Simulation summary

O2Ti (space group P4_2/mnm, tetragonal), mode I cleavage on (111), rutile-type, stepped cut in a 5.46 × 10.69 Å cell at 102° | r²SCAN (remark: not checked against measurements; may depend on the slab's thickness; the clean faces are a reconstruction, which may need heat to form) | relaxed cleavage energy (sum over both faces, most stable structure found in r2SCAN) 2.43 J m-2
gaseous Ta(NtBu)(NMe2)2, name: (tert-butylimido)bis(dimethylamido)tantalum | G0W0@ωB97X-D3(BJ)//ωB97X-D3(BJ) (remark: not checked against measurements) | E_B of occupied level 13 (numbered from the HOMO, degenerate levels grouped) 13.9 eV | E_B of occupied level 14 (numbered from the HOMO, degenerate levels grouped) 14.7 eV | E_B of occupied level 15 (numbered from the HOMO, degenerate levels grouped) 14.9 eV | E_B of occupied level 16 (numbered from the HOMO, degenerate levels grouped) 15.2 eV | E_B of occupied level 17 (numbered from the HOMO, degenerate levels grouped) 15.5 eV | E_B of occupied level 18 (numbered from the HOMO, degenerate levels grouped) 15.5 eV
Si at the Σ5 symmetric tilt grain boundary on the (210) plane with [001] tilt axis in fcc Al, Al substitutional site, 1.3 Å off the boundary plane, 1 solute/0.89 nm² | r²SCAN (remark: this method missed its lab check) | solute binding energy relative to a substitutional site in bulk Al, negative if bound -0.34 eV
aqueous [La(NH2OH)(OH)(H2O)6]²⁺, square antiprismatic, singlet, ligand bound by 1 amine N, protonated at O on N; ligand, in any protonation state: hydroxylamine | B3LYP-D4/C-PCM with no outer waters | largest harmonic vibrational wave number ν̃ 3839 cm-1
wurtzite OZn (space group P6_3mc, hexagonal), Zn-site Pd (Pd(Zn)), charge +2, spin 1, about C3v symmetry, nucleus: Zn with 4 O at 1.92 to 2.06 Å, 3.02 Å from the atom with the most spin, mean of 3 alike | HSE06 | C_Q(⁶⁷Zn) 29.9 MHz | asymmetry parameter η 0.25 | integrated spin magnetization in the atom's Voronoi volume -0.001 electrons | PAW-sphere s spin population of the atom -0.001 electrons | atomic p spin population ρ_p (PAW sphere) -0.002 electrons | atomic d spin population ρ_d (PAW sphere) 0.002 electrons
(-111) surface of monoclinic HfO2, hydroxylated with 2.3 terminal and 2.3 bridging OH groups per nm², after exchange of OH for F at 3.1 per nm², recoil ejection of HfF2 from the surface, E_kick = 17.37 eV away from the surface along its normal, on HfF2 as a whole incl. bridging ligands, single run, 5 Hf-O and 1 F-Hf anchoring bonds, Hf 1.85 Å below the topmost atom, 1.31 nm² cell, 0 K, fragment tracked as kicked atoms with attached ligands, dissociated ones removed | r2SCAN molecular dynamics (remark: may be off, as the trajectory didn't conserve energy well) | magnetization inside the outgoing fragment's atomic spheres at 13.3 fs 0.00 μB | magnetization inside the outgoing fragment's atomic spheres at 28.3 fs 0.00 μB | magnetization inside the outgoing fragment's atomic spheres at 43.3 fs 0.00 μB | magnetization inside the outgoing fragment's atomic spheres at 61.3 fs 0.00 μB | magnetization inside the outgoing fragment's atomic spheres at 85.3 fs 0.00 μB | magnetization inside the outgoing fragment's atomic spheres at 116.8 fs 0.00 μB
dimerized Si(100) (2×1) with a monolayer of Br, one on each dimer atom, In atom (in C2H6In; bonded to 2 C, and to Br of the surface) of reacted InMe3 (split into C2H6BrIn (with Br from the slab, with no bond to the surface) and CH3 (on Si)), adsorbate coverage of 0.85 per nm² | HSE06 ΔSCF on r2SCAN+rVV10 geometries (remark: its lab check passed, but had no case like this; its calibration, in a metal, may not carry over; other products may be lower) | In 3d5/2 core-level binding energy (CLBE, from the surface's pre-adsorption vacuum level, aligned to one measured peak) 449.91 eV
zinc-blende ZnS (space group F-43m), Ta on Zn's site | r²SCAN | shortest Ta–S bond length, q = +1 2.39 Å | tantalum displacement from the lattice site in the +1 charge state 0.03 Å | shortest Ta–S bond length, q = 0 2.38 Å | tantalum displacement from the lattice site in the 0 charge state 0.32 Å
GaInO4Zn (space group P2/m, monoclinic), N–H defect pair (N(O)–H(i)), cation-ordered structure, O site coordinated by 2 Ga + 2 Zn, average distance 2.03 Å, total magnetic moment 1 μB for q = +3 and 0 μB for q = +2, metastable configuration for q = +2 | r²SCAN (remark: one charge is never the lowest (negative U); the pair isn't bound at some charges; one charge would lose its carrier to a band; from an extrapolated curve; such values missed their lab check) | E_rel (q = +3, from the q = +2 geometry) 1.10 eV | Huang–Rhys factor on the q = +3 potential energy surface, starting from the q = +2 structure 35
reaction SiHCl3* → SiCl3* + H* on Si-terminated IrSi(011) (axes b < a < c) precovered with 5.1 F per nm², 1.57 nm² of surface per periodic cell | harmonic transition-state theory on RPBE//rev-vdW-DF2 (remark: may be too fast, as any rise to the separated fragments isn't counted; the reactant is unbound in this method, so this means little) | log10(k_1/s⁻¹), forward step, T = 200 °C 6.2 | log10(k_1/s⁻¹), forward step, T = 300 °C 7.2 | log10(k_1/s⁻¹), forward step, T = 400 °C 8.0
perovskite SrZrO3 with 1 Bi for Sr and 1 Li for Sr in 8 formula units, lowest arrangement found, stress-free, space group Pm, pseudocubic axes a ≤ b ≤ c | GGA-PBEsol (remark: not checked against measurements; the cell is polar, so this may be a frozen ferroelectric's response; includes local shifts around the defects) | ionic polarisation using formal charges 11.8 μC cm⁻²
amorphous Hf2Si2O5N2, reaction Hf-O + H2 → Hf-H + H-O of one molecule with one Hf-O bond, at one 2.17 Å bond picked as typical, with the attacked Hf bonded to 6 O and 1 N, and the leaving O to 1 Si and 2 Hf at angles of 98° and 121° to the bond | PBE0-D3(BJ) on r2SCAN+rVV10 geometries (remark: barely checked against measurements; a learned potential made the glass; other bonds change too; probably about 0.2 eV too low, to judge by coupled cluster on molecules; the search is unsure in glasses with a metal; includes the molecule's move from another atom, where it may react more easily; the attacked bond doesn't fully break) | barrier height from the molecule's lowest-energy configuration adjacent to the bond 1.48 eV
protonolysis reaction Ga(CH3O)2(CH3)(g) + CH3OH(g) → Ga(CH3O)3(g) + CH4(g) | CCSD(T)//ωB97X-D3(BJ) | enthalpy change from reactants to products at 298 K -52.7 kJ/mol
F_i in a-In-Ga-Zn-O (In:Ga:Zn = 2:2:1), site where it relaxes to a fluoride ion in the -1 charge state, d(F–Zn) = 2.00 Å, d(F–In) = 2.20, 2.47 Å, E_F = E_C, μ_F = ½E(F2) | r²SCAN (remark: a learned potential made the glass; not checked against measurements; one site in one model; includes a lasting rearrangement of the glass) | E_f (q = -1) -3.23 eV
NiSi2, open [11-2] step on the (111) surface, structure fluorite, unreconstructed, step height 1 layer | r2SCAN+rVV10 on rescaled PBEsol geometries (remark: this method missed its lab check) | step formation energy β per unit length extrapolated to infinite terrace width from 3.8–13.3 Å wide terraces 169.3 meV/Å
gaseous Ta(OMe)2, name: dimethoxotantalum | binary-encounter-Bethe (BEB) theory on G0W0 levels//ωB97X-D3(BJ) (remark: not checked against measurements; a ground state's spin is unsure) | peak electron-impact TICS 16.2 Å² | electron energy E_max at peak ionization cross section 70 eV
C-segregated Ru(0001)/TiN(001) coincidence interface, areal solute density 1/1.01 nm⁻², commensurate 16:11 surface cells, θ = 4.3°, ε(TiN) = 3.1%, -0.2% | r²SCAN (remark: this method missed its lab check; an idealized interface, with no sites tried inside the TiN) | ΔW_sep per solute atom (Rice-Wang), solute on the Ru fracture surface, negative for embrittlement -0.74 eV
amorphous InGaO_x (In/Ga = 2/1), O atom (bonded to 3 In and 1 Ga at 2.07 to 2.26 Å), quenched, defect-free, sample ID 5 | HSE06 on r2SCAN geometries (remark: such values missed their lab check; a learned potential made the glass) | ¹⁷O C_Q 2.90 MHz
CH3CH(CH2)CH3-covered Al-terminated Ni2Al3(10-11), 1.21 nm² of surface per periodic cell | rev-vdW-DF2 | work function at a coverage of 0.8 per nm² 3.76 eV | average net Bader charge on each adsorbate at 0.8 nm^-2 -0.79 e | work function at a coverage of 1.7 per nm² 3.69 eV | average net Bader charge on each adsorbate at 1.7 nm^-2 -0.79 e | work function at a coverage of 2.5 per nm² 3.77 eV | average net Bader charge on each adsorbate at 2.5 nm^-2 -0.77 e
adsorbate-free W (110) facet, surface W atom (bonded to 10 W, and to C and Al of the adsorbate; 0.1 Å above the adsorbate-free surface's top heavy atom) beside the adsorbed product of the step AlMe* → Al* + Me* (earlier: AlMe3 monomer dissociates at its bond to Me, then the fragment gives Me to the face), adsorbate coverage of 0.88 per nm² | PBEsol ΔSCF on r2SCAN+rVV10 geometries (remark: its lab check passed, but had no case like this; the product may have lower forms) | W 4f7/2 BE (vs. E_F, one-point calibration to experiment) 31.37 eV | W 4f7/2 relative binding energy (substrate line set to zero) -0.02 eV
reaction of H2O2 with Si(OH)3(SiH2PH2) in water to give H2O and Si(OH)3(OSiH2PH2), un-ionized molecules at 1 M in pure water, without explicit solvation | r2SCAN-D4/SMD//B3LYP-D4 (remark: checked against only a few measurements) | change in Gibbs energy on reaction at 25 °C -538.7 kJ/mol
SiHCl3(ads) on NbSi2(10-12) (Si-term., 3.9 CH3O/nm² preadsorbed), 1.53 nm² of surface per periodic cell | optB88-vdW//rev-vdW-DF2 (remark: the same calculation in rev-vdW-DF2 missed its lab check on clean surfaces; it may split as it lands) | chemisorption or physisorption energy (negative if bound) -0.68 eV
WC (space group P-6m2), interstitial V | PBEsol on r2SCAN geometries (remark: not checked against measurements) | heat of solution of V from bulk vanadium 8.19 eV
reaction AlH(CH3)2* → AlH(CH3)* + CH3* on Al-terminated γ-TiAl(110) precovered with 10.2 CH3 per nm², 1.37 nm² of surface per periodic cell | harmonic transition-state theory on RPBE//rev-vdW-DF2 (remark: the surface itself rearranges; an adsorbed state may be short-lived; it may split as it lands; the layer has a lower arrangement that the search missed; the layer rearranges into a higher form than its reference, and a lower one may exist; may include a further rebuilding of the surface; may be too fast, as any rise to the separated fragments isn't counted; the reactant is unbound in this method, so this means little) | log10(k_1/s⁻¹), forward step, T = 200 °C -28.5 | log10(k_1/s⁻¹), forward step, T = 300 °C -21.7 | log10(k_1/s⁻¹), forward step, T = 400 °C -16.8
single Co impurity atom in glassy SiOₓ with x = 1.5, -1 charge state, Fermi level at the middle of the gap, averaged over supercells using the most stable site in each | DD-PBE0 on r2SCAN geometries (remark: not checked against measurements; the glass is a bond-switching model; an electronic state is unsure) | dissolution energy with respect to a free Co atom 1.07 eV
In replacing Si near the amorphous SiO2/amorphous InGaZnO4 interface (structural model 2), within a-SiO2, 5.7 Å beyond interface 1, first shell of 4 O | HISS (remark: one site in one model; involves a charge at which the stack's own anions bond to each other; the same calculation in HSE06 missed its lab check) | ε(+1/0) − E_VBM, a-InGaZnO4 0.36 eV
HfO4Si (space group I4_1/amd, tetragonal), Hf-site Co (Co(Hf)), charge +1, spin 3, about C1 symmetry, nucleus: O with 1 Si at 1.63 Å, 1 Co at 1.97 Å and 1 Hf at 2.25 Å, 1.97 Å from the atom with the most spin | r2SCAN on HSE06 geometries (remark: a lower, rearranged state exists; the ground state is unsure; in a test radical the isotropic part was over 25% off the all-electron value) | ¹⁷O Fermi contact term -14.0 MHz | anisotropic part b of the ¹⁷O hyperfine interaction (A∥ = a_iso + 2b) 2.36 MHz
amorphous InZnO_x (In/Zn = 5/1), Zn atom (bonded to 4 O at 1.84 to 2.05 Å), quenched, defect-free, sample ID 4 | r²SCAN (remark: such values missed their lab check; a learned potential made the glass) | C_Q (e²qQ/h) of ⁶⁷Zn -26.0 MHz | electric field gradient asymmetry parameter 0.28
amorphous InGaO_x (In/Ga = 1/5), Ga atom (bonded to 4 O; 2.68 Å from the defect) at an O vacancy holding one H (charge -1; as H on metal; the missing O was bonded to 1 In and 2 Ga; nearest metals Ga at 1.4 Å, Ga at 1.6 Å, In at 2.4 Å, Ga at 2.9 Å and Ga at 3.4 Å) | r²SCAN (remark: not checked against measurements; a learned potential made the glass; metals trap two of the electrons, and in HSE06 such forms are almost never as stable as charge +1; without the cell's charged background, about 0.2 eV higher per unit of positive charge; with the core hole its sign may differ) | initial-state contribution to the Ga 1s binding energy shift from the average over Ga atoms in the defect-free film -0.37 eV | Ga 1s binding energy shift without final-state effects, relative to the same atom in the absence of the defect -0.15 eV
a-In–Ga–Zn–O with cation ratio In:Ga:Zn = 1:3:2, Zn atom (bonded to 4 O; 2.42 Å from the defect) at interstitial H (charge +1; as a hydroxyl; nearest metals Ga at 2.3 Å, Zn at 2.4 Å, Zn at 2.5 Å, Zn at 2.7 Å and Ga at 2.9 Å) | r²SCAN (remark: not checked against measurements; a learned potential made the glass; includes a lasting rearrangement of the glass; without the cell's charged background, about 0.2 eV higher per unit of positive charge; with the core hole its sign may differ) | initial-state contribution to the Zn 1s binding energy shift from the average over Zn atoms in the defect-free film 0.55 eV | Zn 1s binding energy shift without final-state effects, relative to the same atom in the absence of the defect 0.36 eV
hydroxylated bixbyite In2O3(111) (3.4 bridging OH nm⁻²), reaction O-InMe(dmp)* + H2O → O-In(OH)(dmp)* + CH4 (co-reactant's ligand exchange; following O-H* + InMe2(dmp) → O-InMe(dmp)* + CH4; the grafted In is bonded to one O and one OH of the surface; dmp = 3-dimethylaminopropyl), cell cross-section 1.78 nm² parallel to the surface | r2SCAN+rVV10 (remark: the saddle covers only part of the step) | ZPE correction to the activation barrier, relative to the adsorbed state -0.18 eV | zero-point vibrational contribution to the energy of the activated complex, relative to the separated reactants -0.06 eV
a-SiO2 terminated by OH at an areal density of 4.1 nm⁻², band of the O-H stretch of weakly hydrogen-bonded OH bonded to Si (one mode per cell) at the reacting site before the step O-H* + (O)2MoCl3* → (O)3MoCl2* + HCl (earlier: MoCl5 binds at O-H and loses Cl as HCl, then the grafted group loses Cl as HCl to another O-H), cell covering 1.5 square nanometres | r2SCAN+rVV10 (remark: such values missed their lab check in r2SCAN+rVV10; one small patch, and a learned potential made the glass; noisy force constants; rough for a hydrogen-bonded group) | ν_anh (Morse estimate) 3586 cm-1